Sr3Cu3Zn8 in Immm
functional: PBEsol
density of electronic states g(E) within roughly 0.4 eV on either side of the Fermi level: 0.454 states/eV per atom
Hill-averaged shear modulus GH: 21.93 GPa
Young's modulus (Voigt–Reuss–Hill average): 55.45 GPa
Poisson's ratio (Voigt–Reuss–Hill average): 0.264

Zr3AlN2 in P63/mmc
functional: r2SCAN
density of electronic states g(E) within roughly 0.4 eV on either side of the Fermi level: 0.413 states/eV per atom

Ba2HfTaO6 in Fm-3m, K substituting for Ba, 1 in 8
functional: PET-OMAD-S (machine-learned potential)
energy of substitution: 0.42 eV

NiTi (010) surface in Pnma, d_slab = 8.1 Å
functional: LDA
density of electronic states g(E) within roughly 0.2 eV on either side of the Fermi level: 1.213 states/eV per atom